ordered Hf0.5Zr0.5O2 in Pc, monoclinic, substitutional Mg impurity at the Hf site complexed with a substitutional W impurity at the Hf site (MgHf–WHf), ordered alloy, ground-state structure in each charge state / HSE06 (remark: not checked against measurements) / lowest eigenvalue of the elastic dipole tensor in charge state 0 (positive for lattice expansion): -9.1 eV / intermediate principal elastic dipole component, charge 0 (sign convention: positive = expansive): -4.6 eV / maximum eigenvalue of the elastic dipole tensor Pij for q = 0 (positive = expansive): 0.7 eV
CO adsorbed on bare GaSb(110), coverage 0.63 per nm², intact / r²SCAN+rVV10 / deformation energy of the surface: 0.06 eV / adsorbate preparation energy: 0.00 eV / interaction energy of adsorbate and substrate frozen in their adsorbed geometries: -0.58 eV / nonlocal correlation contribution to the adsorption energy (dispersion): -0.11 eV / change in zero-point energy upon adsorption: 0.05 eV / maximum harmonic frequency of the adsorbate: 2123 1/cm